DFT results

Crystal, Case, Theory, Remark, "Barrier for the reverse step, starting from the adsorbed products [eV]"
"OH,H-co-terminated Si(100)-(2×1), one OH and one H per dimer, with same-side placement of every OH in the row", "etch step (*Si)2(*SiH)Si(OH) + HF(g) + HF(g) → (*Si)2(*SiH)SiF + HF(g) + H2O(g) (HF replacing OH, with a second HF as the proton's relay), simulation cell with a 1.18 nm² cross-section parallel to the surface", ωB97M-V//r2SCAN+rVV10 with a CCSD(T) cluster correction, r2SCAN+rVV10 missed its lab check on barriers; a barrierless path may exist; a higher saddle may lie on the way; the saddle covers only a later part of the step; the saddle covers only part of the step, 0.66